Computed values

DFT-PBE predicts that a P substitutional on Se (site 1 of 3) in ordered CdSe$_{0.75}$Te$_{0.25}$ (space group P3m1) (+2.4% biaxial strain in the (0001) plane, 1/12 doping) has a lattice constant a of 4.568 Å, a lattice constant c of 14.28 Å, a mean distance from the doped site to its 4 nearest neighbours of 2.565 Å and a change in volume per atom of -0.174 %.
DFT-PBE gives a Mg substitutional on Au in Li$_2$AuP (space group P6$_3$/mmc) (12.5% Mg substitution) a lattice constant a of 4.309 Å, a lattice constant c of 7.764 Å, a mean distance from the doped site to its 3 nearest neighbours of 2.574 Å and a change in volume per atom of 0.357 %.